{"formula": "bare W(110)", "case": "surface W atom (bonded to 10 W, and to Cl and Si of the adsorbate; 0.1 Å above the adsorbate-free surface's top heavy atom; one of 2 alike) beside the adsorbed product of the step SiCl4 → SiCl3* + Cl*, coverage 0.88 per nm²", "xc": "r²SCAN on r²SCAN+rVV10 geometries", "remark": "the product may have lower forms", "Bader charge of W (ground state) [e]": 0.17, "Bader charge of W (with the core hole, counting its charge) [e]": -0.41, "range of the initial-state W 4f7/2 shifts over the like atoms (highest less lowest) [eV]": 0.05}